DFT results

transition-state theory on r2SCAN+rVV10 run on a single Cr adatom on Pt(111) (remark: this method missed its lab check on barriers; only a scale, as the barrier is under 3 kT) finished: rate per path of hopping in the easiest direction (400 °C) = 2e+11 s⁻¹